compound; space group; system; functional; remark; result; experiment
L12 Pt3Ni; -; -; GGA-PBEsol; -; lowest zone-center optical phonon frequency (negative if imaginary) 123.2 1/cm; -
Zn2HgCd2Te5; #160; -; GGA-PBEsol; -; "lowest zone-center optical phonon frequency (negative if imaginary) 20.06 1/cm; 300 K lattice thermal conductivity (LTC) transverse to the c axis 2.741 W/(m·K)"; -
Nb2HfSrO8; #164; with the lattice vectors of SrHfV2O8; r2SCAN+D3(BJ); -; "lowest zone-center optical phonon frequency (negative if imaginary) -101.1 1/cm; ⟨ε_∞⟩ 3.622; n_avg (long-wavelength limit, mean over directions) 1.903; Δn (n_e − n_o) 0.002"; -
monoclinic barium carbonate; #11; -; GGA-PBEsol; -; "lowest zone-center optical phonon frequency (negative if imaginary) 62.96 1/cm; ⟨ε_∞⟩ 2.849; n_avg (long-wavelength limit, mean over directions) 1.688"; BaCO3 (Pnma): refractive index 1.6 (pigment)
PdKCsGe2; #187; -; HSE06 hybrid DFT; -; lowest zone-center optical phonon frequency (negative if imaginary) 19.44 1/cm; -
AlSb (aluminium antimonide); #216; -1% strain applied along the [110] axis; GGA-PBEsol; -; "lowest zone-center optical phonon frequency (negative if imaginary) 311.8 1/cm; Tr(κ_L)/3 at 300 K 42.51 W/(m·K); direction-averaged lattice contribution to the thermal conductivity at 300 K with every element isotopically pure 43.45 W/(m·K)"; unstrained AlSb (sphalerite, F-43m): thermal conductivity 60 W/(m K) (300 K)
Sn2GaAlBa; #119; -; GGA-PBEsol; -; lowest zone-center optical phonon frequency (negative if imaginary) 24.40 1/cm; -
Cu2Ca2SiGe; #187; -; vdW-DF-cx; doubtful: it relaxed to a cell whose proportions differ from the given one's by over 8%; lowest zone-center optical phonon frequency (negative if imaginary) 82.11 1/cm; -